Simulation summary

monoclinic ZrO2, nickel substitutional on zirconium (Ni_Zr) | DFT (r2SCAN) | distance from the Ni atom to its nearest neighbour, O (charge -3): 1.92 Å | displacement of the Ni atom from the lattice site (charge -3): 0.85 Å